At the GGA-PBEsol level, monoclinic HfZrTa2O8 (Pm) shows an avg. NN distance at the Ta site (5 neighbors) of 2.071 Å.

According to r²SCAN, monoclinic Ta3W3C5 (Cm) has an avg. NN distance at the Ta site (5 neighbors) of 2.207 Å.